Calculated properties

Within r²SCAN+rVV10, ZnGaAlTe₄ in I4̄, #82 is found to have a Zn RMS displacement per axis at 298 K of 0.123 Å, a Ga RMS displacement per axis at 298 K of 0.110 Å, an Al RMS displacement per axis at 298 K of 0.112 Å and a Te RMS displacement per axis at 298 K of 0.108 Å.
Within r²SCAN+U, PtCr₂O₆ in Pnnm, #58 is found to have a Pt RMS displacement per axis at 298 K of 0.050 Å, a Cr RMS displacement per axis at 298 K of 0.057 Å and an O RMS displacement per axis at 298 K of 0.068 Å.
HfZr₃C₄ in Pm3̄m, #221 was studied in r2SCAN, where its Hf RMS displacement per axis at 298 K equals 0.048 Å, its Zr RMS displacement per axis at 298 K equals 0.048 Å and its C RMS displacement per axis at 298 K equals 0.060 Å.
triplite (manganese(II) phosphate fluoride) was studied in r²SCAN+U, where its Mn RMS displacement per axis at 298 K equals 0.091 Å, its P RMS displacement per axis at 298 K equals 0.070 Å, its O RMS displacement per axis at 298 K equals 0.096 Å and its F RMS displacement per axis at 298 K equals 0.130 Å.